r2SCAN+rVV10 run on amorphous HfO2 with 6.7×10¹⁴ OH/cm², reaction O-H* + HfCl4 → O-HfCl3* + HCl at a full inhibitor layer of methanethiol (bound by MeSH + OH* → CH3S* + H2O; 3.3 per nm²), 1.19 nm² cell (remark: not checked against measurements; one patch of a glass that a learned potential made) finished: transition-state level, with the zero of energy at the separated reactants = -1.07 eV, activation energy from the adsorbed state = 0.48 eV, transition-state energy difference between the inhibited and uninhibited surfaces (inhibited − uninhibited, each at its best site) = 0.57 eV, ΔE, separated reactants → adsorbed products = -1.52 eV, ΔE, separated reactants → separated products = -1.06 eV
RPBE//r2SCAN+rVV10 run on clean (100) surface of TiN, inhibitor layer of pinacolborane (bound by HBpin → HBpin*), 1.78 nm² cell (remark: r2SCAN+rVV10 missed its lab check on layers' densities and losses; its electronic state is in doubt) finished: reaction energy per molecule for raising the grafting density from 0 to 0.6 nm⁻² = 0.24 eV
r2SCAN+rVV10 run on methyl-terminated amorphous SiO2 with residual OH (2.8 Si-CH3 and 1.4 OH per nm²), a model of SiOCH, bis(cyclopentadienyl)nickel adsorbed on a full inhibitor layer of (dimethylamino)trimethylsilane (bound by SiMe3(NMe2) + H* → SiC3H9* + C2H7N; 0.7 per nm²), 1.45 nm² cell (remark: not checked against measurements; one patch of a glass that a learned potential made; the slab may have a lower form) finished: energy change on adsorption of the intact molecule (negative if bound) = -0.58 eV
transition-state theory on r2SCAN+rVV10 run on (110)-oriented W with a (2×1) superstructure of O in threefold hollows (one O per two surface W atoms), reaction MoCl5 → MoCl4* + Cl* at a full inhibitor layer of aniline (bound by aniline → C6H6N* + ½ H2; 3.5 per nm²), less one molecule per cell,, 1.70 nm² cell, gas at 10 Pa (remark: not checked against measurements; an unconfirmed saddle; with estimated vibrations) finished: log10(A / s⁻¹) for the reaction from the adsorbed state at 400 °C = 13.2, log10 of the surface reaction rate constant relative to the adsorbed state, k in s⁻¹, T = 400 °C = 10.8